Formula, Symmetry, Case, Theory, Remark, Surface energy [J/m2], experiment
AlCu, P4/mmm, "(110) surface, 6.0 Å film", EAM (force field), -, 1.26, -
CdHg2SeTe2(11-20), No. 156, d_slab = 9.2 Å, DFT (PBE), -, 0.12, -
SnSe2, P6222, "(11-20) surface, 10.0 Å film", DFT (PBE), -, 0.25, -
TiTaGeSi3(100), No. 5, d_slab = 6.4 Å, DFT (PBE), -, 1.87, -
GaAl5P2As4(010), No. 8, d_slab = 6.0 Å, RPBE, doubtful: it includes the strain energy of another functional's geometry, 0.77, -
ordered W0.5Mo0.5N(11-20), No. 156, d_slab = 4.4 Å, SevenNet-0 (machine-learned potential), -, 1.17, -
anatase IrO2, I41/amd, "(001) surface, 4.8 Å film", MACE-MPA-0 (machine-learned potential), -, 1.22, -
HfTi2Fe, P4/mmm, "(110) surface, 4.2 Å film", PET-OMat-S (machine-learned potential), -, 1.49, -
Ta2O5(010), No. 59, d_slab = 6.6 Å, DFT (PBE), -, 0.63, -
Ca2NCl(11-20), No. 166, d_slab = 9.0 Å, r2SCAN+D3(BJ)-ATM, -, 1.23, -
quartz-type GeO2(0001), -, d_slab = 5.7 Å, rigid-ion Morse (force field), -, 2.29, -
B1 ScP(001), -, d_slab = 15.9 Å, MACE-MPA-0 (machine-learned potential), -, 0.86, -
InGaO3, R-3, "(0001) surface, 9.4 Å film", DFT (PBEsol), -, 1.17, -
hexagonal Y2O3(0001), No. 164, d_slab = 17.7 Å, DFT (PBEsol), -, 0.86, "Y2O3 (cubic, Ia-3): mean surface energy 1.66 J/m² (surface enthalpy)"
Fe2B(101), No. 140, d_slab = 8.0 Å, SevenNet-0 (machine-learned potential), -, 2.79, -
Ta2S5(010), No. 59, d_slab = 15.0 Å, DFT (PBEsol), -, 0.58, -